Computed values

| compound | system | method | remark | result |
|---|---|---|---|---|
| ZrCp(NMe2)3 adsorbed on α-cristobalite SiO2(101) with 4.9 F per nm² | molecularly adsorbed at 0.61 per nm² | ωB97M-V//r2SCAN+rVV10 | not checked against measurements; at best metastable, as a reacted form is lower in r2SCAN+rVV10 | adsorption energy (negative if bound) -0.69 eV |
| Co(iPr-dad)2 adsorbed on Co/Si-terminated CoSi(100) precovered with 10.2 H per nm² | 1.56 nm² cell, iPr-dad: 1,4-diisopropyl-1,4-diazabutadiene | optB88-vdW//rev-vdW-DF2 | the same calculation in rev-vdW-DF2 missed its lab check on clean surfaces | adsorption energy E_ads (negative = bound) -1.60 eV |
| ZrCl4 adsorbed on bare anatase TiO2(001) | coverage 0.78 per nm², intact | ωB97M-V//r2SCAN+rVV10 | not checked against measurements; the real surface's reconstruction is left out; the surface is metastable, as it has a lower form; a bond of the surface opens | adsorption energy (negative if bound) -4.13 eV |
| Cl adatom on Si-terminated PtSi(011) (axes b < a < c) at an Pt precoverage of 17.7 nm⁻² | in-plane cell area 1.58 nm² | RPBE//rev-vdW-DF2 | the same calculation in rev-vdW-DF2 missed its lab check on clean surfaces | adsorption energy E_ads (negative = bound) -2.62 eV; E_ads − E_ads(clean surface), positive if weaker 0.86 eV |
| SiH2Cl2 adsorbed on Ru/Si-terminated CsCl-type RuSi(110) precovered with 6.2 CO per nm² | in-plane cell area 0.97 nm² | optB88-vdW//rev-vdW-DF2 | the same calculation in rev-vdW-DF2 missed its lab check on clean surfaces | adsorption energy E_ads (negative = bound) -0.99 eV |
| RuCl3 on the Al/Ru-terminated (110) surface of RuAl | - | rev-vdW-DF2 | this method missed its lab check; some starts fell apart, so it may be short-lived | adsorption energy E_ads (negative = bound) -4.99 eV; formation energy relative to Ru(s), HCl(g) and H2(g) -2.27 eV |
| Ru(MeCp)2 adsorbed on Ru(0001) precovered with 1.3 (MeCp) per nm² | 1.59 nm² cell | RPBE//rev-vdW-DF2 | the same calculation in rev-vdW-DF2 missed its lab check on clean surfaces | adsorption energy E_ads (negative = bound) 0.95 eV; E_ads − E_ads(clean surface), positive if weaker 0.46 eV |
| MoO2Cl2 adsorbed on bare TaC(100) | coverage 0.78 per nm², intact | rev-vdW-DF2 | the same calculation in r2SCAN+rVV10 missed its lab check | adsorption energy (negative if bound) -4.91 eV |
| HCHO adsorbed on Mo(110) already carrying 6.2 Br adatoms per square nanometre | in-plane cell area 1.12 nm² | r2SCAN+rVV10//rev-vdW-DF2 | the same calculation in rev-vdW-DF2 missed its lab check on clean surfaces | adsorption energy E_ads (negative = bound) -1.97 eV; E_ads − E_ads(clean surface), positive if weaker 0.71 eV |
| atomic I adsorbed on Al/Ir-terminated IrAl(110) precovered with 4.9 I per nm² | in-plane cell area 1.02 nm² | RPBE//rev-vdW-DF2 | the same calculation in rev-vdW-DF2 missed its lab check on clean surfaces | adsorption energy E_ads (negative = bound) -1.54 eV; E_ads − E_ads(clean surface), positive if weaker 0.79 eV |
| H2O2 adsorbed on Rh(111) already carrying 11.9 O adatoms per square nanometre | in-plane cell area 1.01 nm² | optB88-vdW//rev-vdW-DF2 | the same calculation in rev-vdW-DF2 missed its lab check on clean surfaces | adsorption energy E_ads (negative = bound) -0.74 eV |
| SiH4 on Mo3Si(110) with Si termination and an I precoverage of 5.9 per nm² | in-plane cell area 1.35 nm² | r2SCAN+rVV10//rev-vdW-DF2 | the same calculation in rev-vdW-DF2 missed its lab check on clean surfaces | adsorption energy E_ads (negative = bound) -0.17 eV |
| Ni(dmap)2 adsorbed on Ni/Si-terminated NiSi(111) precovered with 3.9 CH3 per nm² | 1.54 nm² cell, dmap: 1-dimethylamino-2-propoxide | optB88-vdW//rev-vdW-DF2 | the same calculation in rev-vdW-DF2 missed its lab check on clean surfaces; a bond is so stretched that an adsorbate may be little more than its pieces | adsorption energy E_ads (negative = bound) -2.86 eV |
| SiMe3Cl adsorbed on Pt(111), with a quarter layer of O in fcc hollows (2×2) | molecularly adsorbed at 0.94 per nm² | rev-vdW-DF2 | not checked against measurements; at best metastable, as a reacted form is lower in r2SCAN+rVV10 | adsorption energy (negative if bound) -0.62 eV |
| O2 adsorbed on Ge(100)-(2×1), with one SH and one H on each dimer, and every SH on the same side of the row | coverage 0.78 per nm², intact | r2SCAN+rVV10 | not checked against measurements; at best metastable, as a reacted form is lower in r2SCAN+rVV10 | adsorption energy (negative if bound) -0.11 eV |
| adsorbed ZrCl4 on a bare α-Al2O3 (1-102) surface | molecularly adsorbed at 0.82 per nm² | r2SCAN+rVV10 | not checked against measurements | adsorption energy (negative if bound) -3.65 eV |